Simulation summary

With DFT-HSE06, we obtain for Ir2CdTe4 (Fd-3m, cubic) (temperature: 300, grain: 50) a maximum directional lattice thermal conductivity κ_lat at T = 300 K (BTE with HSE06 force constants) of 12.68 W/m·K, an average isotopically pure lattice thermal conductivity at 300 K (BTE, HSE06) of 12.87 W/m·K, a fraction of the scattering of heat-carrying phonons arising from four-phonon (4ph) processes in an HSE06 Boltzmann transport calculation at 300 K of 4.4 %, a MFP below which phonons contribute 50% of κ_lat at 300 K (HSE06, BTE) of 228.2 nm, an a-axis lattice thermal conductivity at 300 K (BTE, HSE06) of 12.68 W/m·K and a HSE06-BTE κl ∥ b at 300 K of 12.68 W/m·K. Calculations on AlGa3N4 (Pmn2_1, orthorhombic) (temperature: 300) with DFT-HSE06 yield a maximum directional lattice thermal conductivity κ_lat at T = 300 K (BTE with HSE06 force constants) of 138.46 W/m·K, an average isotopically pure lattice thermal conductivity at 300 K (BTE, HSE06) of 145.40 W/m·K, a fraction of the scattering of heat-carrying phonons arising from four-phonon (4ph) processes in an HSE06 Boltzmann transport calculation at 300 K of 2.9 %, a MFP below which phonons contribute 50% of κ_lat at 300 K (HSE06, BTE) of 677.2 nm, an a-axis lattice thermal conductivity at 300 K (BTE, HSE06) of 135.08 W/m·K and a HSE06-BTE κl ∥ b at 300 K of 133.12 W/m·K.